First-principles data

## FeRhPtAl (Pmmm), +3% uniaxial deformation along [010]
GGA-PBEsol results
net magnetic moment μ: 0.9 Bohr magnetons per atom

## MgMn4S6 (R-3), (0001) biaxial strain, ε = -1.2%
GGA-PBE results
net magnetic moment μ: 0.0 Bohr magnetons per atom

## ZnFeNiO4 (Imma), +1% biaxial strain in the (100) plane
optB88-vdW results
net magnetic moment μ: 0.0 Bohr magnetons per atom

## NbMo2ReS8 (P-6m2)
vdW-DF-cx results
net magnetic moment μ: 0.0 Bohr magnetons per atom

## WVMo2Te8 (P3m1)
r²SCAN results
net magnetic moment μ: 0.1 Bohr magnetons per atom

## W3MoFe8 (P3m1), (10-10) biaxial strain, ε = +1%
GGA-PBE results
remark: doubtful
net magnetic moment μ: 0.4 Bohr magnetons per atom

## MgNiO2 (C2/m), (001) biaxial strain, ε = -0.75%
r2SCAN+rVV10 results
net magnetic moment μ: 0.5 Bohr magnetons per atom

## Co2Pt3Ni (C2/m)
GGA-PBEsol results
net magnetic moment μ: 0.9 Bohr magnetons per atom